r²SCAN run on Cd5Si5Sb2As8 in C2, #5 finished: mean atomic volume = 25.1 Å³ per atom
r²SCAN run on HfCuSn in P63mc finished: current spin polarisation (positive for majority spin) = 0.0 %